Computed values

formula; system; theory; remark; reaction energy from separated reactants to separated products at the most favorable site found [eV]
α-cristobalite SiO2(101) at a hydroxyl coverage of 4.9 nm⁻² (one OH per silanol Si); "reaction Zn-O-H* + TiCl4 → Zn-O-TiCl3* + HCl (next cycle's ligand exchange; following O-H* + ZnMe2 → O-ZnMe* + CH4 and then O-ZnMe* + H2O → O-Zn(OH)* + CH4; the grafted Zn is bonded to one O and one OH of the surface), 1.63 nm² cell"; HSE06-D3(BJ)//r2SCAN+rVV10; not checked against measurements; -0.79